Computed values

When Ni3AuSn2 in P6/mmm is calculated with LDA+SOC, the computed band gap is 0.00 eV.
When Li4ZrS4 in I-42m is calculated with OFR2, the computed band gap is 2.97 eV.
When Zr3TaNb8 in R3m (biaxial ε∥ = -0.5%, (10-10) plane) is calculated with r2SCAN meta-GGA, the computed band gap is 0.00 eV.
We ran WC on LaFe4Al8 in I4/mmm (5 GPa) and found that its computed band gap is 0.00 eV.